DFT results

| crystal | symmetry | system | theory | remark | core-level Al 2p binding-energy shift (relative to the perfect crystal) [eV] | initial-state part of the Al 2p shift (relative to the perfect crystal) [eV] | final-state (screening) part of the Al 2p shift (relative to the perfect crystal) [eV] |
|---|---|---|---|---|---|---|---|
| α-Al2O3 | R-3c | interstitial Ru, charge -2, atom: Al with 4 O at 1.78 to 2.32 Å and 1 Ru at 2.18 Å, 2.2 Å from the defect | r2SCAN ΔSCF | such values missed their lab check, which had only other elements | -2.50 | -1.97 | -0.53 |